Simulation summary

[r²SCAN+rVV10] amorphous SiO2 (low density), reaction Si-O + NH3 → Si-NH2 + H-O of one molecule with one Si-O bond, scission of a representative 1.61 Å bond, with 4 O around the attacked silicon and 2 Si subtending 146° at the leaving oxygen (remark: the glass is a bond-switching model; the starting state may be no true minimum): zero-point energy correction to the pre-reaction complex energy (relative to the free gas and the empty glass) = 0.04 eV
[r²SCAN+rVV10] borosilicate glass with four B to 15 Si (modelled as Si30B8O72), reaction B-O + H2 → B-H + H-O of one molecule with one B-O bond, at one 1.37 Å bond picked for a low transition state, with the attacked B bonded to 3 O, and the leaving O to 1 B and 1 Si at an angle of 124° to the bond (remark: the glass is a bond-switching model): zero-point energy correction to the pre-reaction complex energy (relative to the free gas and the empty glass) = 0.08 eV, change in zero-point energy from the isolated gas molecule and empty glass to the transition state = 0.13 eV, ΔE_ZPE for the reaction (starting from the free gas and the empty glass) = 0.25 eV
[r²SCAN+rVV10] WO3 (amorphous), reaction W-O + HBr → W-Br + H-O of one molecule with one W-O bond, at one 1.7 Å bond picked for a low transition state, with the attacked W bonded to 5 O, and the leaving O to 1 W (remark: a learned potential made the glass; its cells are open ones, with large voids): zero-point energy correction to the pre-reaction complex energy (relative to the free gas and the empty glass) = 0.05 eV
[r²SCAN+rVV10] CaMgSi2O6 (amorphous), reaction Si-O + NH3 → Si-NH2 + H-O of one molecule with one Si-O bond, at a 1.68 Å scissile bond chosen as representative, where the attacked silicon has 4 O ligands and the leaving oxygen binds 2 Si and 1 Ca at 89° and 124° to the bond (remark: a learned potential made the glass; other bonds change too; includes a lasting rearrangement of the glass): zero-point energy correction to the pre-reaction complex energy (relative to the free gas and the empty glass) = 0.17 eV, ΔE_ZPE for the reaction (starting from the free gas and the empty glass) = 0.18 eV